We ran LDA on ordered Sn₀.₅₆₂₅Si₀.₄₃₇₅ (P3m1) and found that its electronic density of states near the Fermi level (within about 0.4 eV) is 0.177 states/eV per atom.

We ran LDA on AuCu3-type PuAl₃ and found that its electronic density of states near the Fermi level (within about 0.4 eV) is 1.072 states/eV per atom.

When ordered Nb₂MoSi₁.₅Ge₀.₅ (Immm) is calculated with r²SCAN+D3(BJ), the electronic density of states near the Fermi level (within about 0.4 eV) is 0.575 states/eV per atom and the energy relative to the Amm2 ordering is -0.901 meV atom⁻¹.

When B₂Al₅As₄Bi₃ (R3m) is calculated with vdW-DF2, the electronic density of states near the Fermi level (within about 0.4 eV) is 0.104 states/eV per atom.

We ran r2SCAN on Ni₃PdRu₄Bi₈ (P-3m1) and found that its electronic density of states near the Fermi level (within about 0.4 eV) is 0.649 states/eV per atom.

We ran LDA on Ga (R-3m) and found that its electronic density of states near the Fermi level (within about 0.4 eV) is 0.283 states/eV per atom.

When InSb (Cmcm) ((010) biaxial strain, ε = +1%) is calculated with HSE06, the electronic density of states near the Fermi level (within about 0.4 eV) is 0.332 states/eV per atom.

When As₄S₃ (R-3m) is calculated with r²SCAN+D3(BJ), the electronic density of states near the Fermi level (within about 0.4 eV) is 0.086 states/eV per atom.

When HT-TiPtGe (Pnma) is calculated with PBEsol (remark: doubtful: the average over energy may be far from the value at the Fermi level itself, and can even change the other way), the electronic density of states near the Fermi level (within about 0.4 eV) is 0.463 states/eV per atom.

We ran HSE06 on Co4CuSe8 (F-43m) (+1% biaxial strain in the (111) plane) and found that its electronic density of states near the Fermi level (within about 0.4 eV) is 0.311 states/eV per atom.

When Fe₃Ir₈ (C2/m) (+1.12% shear, axes [001] and [010]) is calculated with PBEsol, the electronic density of states near the Fermi level (within about 0.4 eV) is 1.058 states/eV per atom, the spin polarization ratio near the Fermi energy is 1.11 %, the highest spin magnetic moment among all atomic sites is 2.344 μB, the elastic strain energy is 1.133 meV atom⁻¹ and the shear stress is 2.458 GPa.

We ran HSE06 on ordered Sr₁.₅Ca₁.₅Pb₅ (C2) and found that its electronic density of states near the Fermi level (within about 0.4 eV) is 0.402 states/eV per atom.

When Y7Ni2TeSe (Imm2) (+0.5% uniaxial strain along [001]) is calculated with r2SCAN (remark: doubtful: the average over energy may be far from the value at the Fermi level itself, and can even change the other way), the electronic density of states near the Fermi level (within about 0.4 eV) is 0.832 states/eV per atom.

We ran PBEsol on Cr2VNb2N5 (P-1) (C2/m order) and found that its electronic density of states near the Fermi level (within about 0.4 eV) is 0.575 states/eV per atom, its spin polarization ratio near the Fermi energy is 21.02 % and its highest spin magnetic moment among all atomic sites is 1.999 μB.

When Ba₃La₆CoCu₂ (P-31m) (P-31m configuration, 67% heteroatomic pairs) is calculated with r²SCAN+rVV10, the electronic density of states near the Fermi level (within about 0.4 eV) is 1.456 states/eV per atom.

When Nb₂MoAl₁₂ (Cm) (ε = +1% along [010], all other strain components zero) is calculated with r2SCAN, the electronic density of states near the Fermi level (within about 0.4 eV) is 0.419 states/eV per atom, the elastic strain energy is 1.030 meV atom⁻¹ and the uniaxial tensile stress (negative in compression) is 2.162 GPa.